First-principles data

## Sc4CoPd3Bi4 (space group P-43m)
r2SCAN+rVV10 results
volume: 21.6 Å³/atom